Computed values

HfTeO5(110) surface [C2/c, no. 15]; r2SCAN+rVV10 (remark: may be polar); surface energy 1.61 J/m²
InGa3(NO2)4(NO3)16 [I-4], (001) surface; r2SCAN+rVV10 (remark: may be polar); surface energy 0.25 J/m²
W3Al(210) surface [Pm-3n, no. 223]; r2SCAN; surface energy 3.22 J/m²
Mn2Pt5Ga(111) surface [Cmmm, no. 65]; r2SCAN; surface energy 1.91 J/m²